First-principles data

According to r²SCAN, a neutral Va_Al center in Ti4AlSnC2 in No. 187 (cell size N_atoms = 32) has an average outward relaxation of the first-neighbor shell around the defect of 0.009 Å and a largest displacement magnitude among host-lattice atoms of 0.052 Å.
At the BEEF-vdW level, a neutral Zn vacancy (site 2 of 4) in Ta3MoZn8 in P3m1 (36-atom cell, from the pure elements) (remark: doubtful: it includes the strain energy of another functional's geometry) shows a ΔEf of 1.50 eV.
According to GGA-PBEsol, a neutral Mg-on-Ag antisite in MgAgF4 in P21/c (24-atom cell, from the pure elements) has a ΔEf of -7.11 eV.
According to r²SCAN-L, a Mo_Ru center in Ru2IrCuAl2 in No. 123 (1-in-8 replacement) (remark: doubtful: it includes the strain energy of another functional's geometry) has a substitution energy of 0.39 eV.
At the PET-MAD-S 1.6 (machine-learned potential) level, a Pt_Ti center in MoSi2-type Ti2Pd in No. 139 (1-in-18 replacement) shows a substitution energy of -1.13 eV.
According to PET-OMAD-S (machine-learned potential), Pb3Sn3S2Se4 in No. 164 has a shear modulus (VRH average) of 23.23 GPa, an isotropic Young's modulus in the Voigt–Reuss–Hill (VRH) scheme of 60.70 GPa, a C11 of 83.45 GPa, a C12 of 29.14 GPa, a C13 of 45.00 GPa and a C33 of 66.07 GPa.
According to HSE, La2Rh2Ga(110) surface in No. 64 (10.1 Å thick) (remark: doubtful: it includes the strain energy of another functional's geometry) has a specific surface energy of 1.12 J/m2.
At the rMS-RPBEl level, Te substituting for S in Nb5S4 in I4/m (1 in 12) shows a density of electronic states g(E) within roughly 0.4 eV on either side of the Fermi level of 0.495 states/eV per atom.
According to GGA-PBEsol, a (001) film of AgNiO2 (~7 Å thick, indexed on the ordered crystal's axes, outermost Ag replaced by Na) has an average nearest-neighbor distance ⟨dNN⟩ of 1.936 Å, a height difference Δz between the highest and lowest atoms of 5.447 Å and a nearest-neighbour separation between a substitutional atom and the host film of 2.203 Å.
According to DD-r²SCANH, a neutral Va_Te center (site 2 of 7) in Cd3Zn4Te7 in No. 1 (cell size N_atoms = 42) has a calculated width of the largest electronic gap close to EF of 2.268 eV and a calculated E_LUMO − E_HOMO of 2.268 eV.
At the r²SCAN level, a neutral Va_Co center in TaCo2Cu in No. 123 (32-atom supercell, referenced to the pure elements) shows a ΔEf of 1.86 eV.
According to HSE, Ni3Se4O10Cl2 in No. 12 (remark: not the ground state) has a calculated width of the largest electronic gap close to EF of 4.476 eV, a calculated E_LUMO − E_HOMO of 4.476 eV and a highest spin moment of any atom of 1.748 μ_B.
According to WC, a neutral Va_Si center (5-fold site) in Ba2ZnGa4Si3 in No. 115 (cell size N_atoms = 30) has a density of electronic states g(E) within roughly 0.4 eV on either side of the Fermi level of 0.366 states/eV per atom.
According to r²SCAN+rVV10, LaNiGe2(001) surface in No. 62 (5.2 Å thick) has a specific surface energy of 1.38 J/m2.
According to HSE, BaSrZn6In in P3m1 has an average volume per atom of 22.9 Å³/atom.
At the r²SCAN level, In2S3(10-10) surface in No. 167 (5.7 Å thick) shows an ionization energy of 6.77 eV.